Calculated properties

Compound, Case, Method, Remark, Ga 2p XPS binding energy shift vs. the mean over Ga atoms in the defect-free film [eV]
Ga-Zn-O in the amorphous phase (Ga:Zn at. ratio 1:1), "Ga atom (neighbours O at 1.77, 1.82 and 1.88 Å; H at 1.60 Å; nearest metal Zn at 2.93 Å; 1.59 Å from the defect) at an O vacancy holding one H (charge +1; as H on metal; the missing O was bonded to 2 Ga and 1 Zn; nearest metals Ga at 1.6 Å, Ga at 2.0 Å, Zn at 2.5 Å, Zn at 3.1 Å and Zn at 3.3 Å)", HSE06 ΔSCF on r2SCAN geometries, "not checked against measurements; a learned potential made the glass; without the cell's charged background, about 0.2 eV higher per unit of positive charge", 0.25
In-Ga-O in the amorphous phase (In:Ga at. ratio 1:5), "Ga atom (neighbours O at 1.94, 1.94, 1.97, 2.00 and 2.26 Å; H at 1.65 Å; nearest metal Ga at 2.89 Å; 1.65 Å from the defect) at interstitial H (charge -1; as H on metal; nearest metals Ga at 1.6 Å, Ga at 1.7 Å, Ga at 2.7 Å, Ga at 3.1 Å and Ga at 3.1 Å)", r2SCAN ΔSCF, "not checked against measurements; a learned potential made the glass; usually not the lowest form at this charge; without the cell's charged background, about 0.2 eV higher per unit of positive charge", -0.41